| Compound | Symmetry | Case | Method | Result |
|---|---|---|---|---|
| Pb3Sn2GeTe6 | P3m1 | nonmagnetic calculation | r2SCAN+rVV10 | V/N 32.1 A^3/atom |
| Cu2MnTe2 | P-3m1 | - | DFT (r2SCAN) | density ρ 6.82 g/cm3; energy of cohesion 3.29 eV atom⁻¹ |
| K12Ga5Ge7H41 | Pm | - | DFT (r2SCAN) | V/N 15.8 A^3/atom |
| MoCrGa8 | Pm-3m | - | DFT (r2SCAN) | E_f -0.14 eV atom⁻¹ |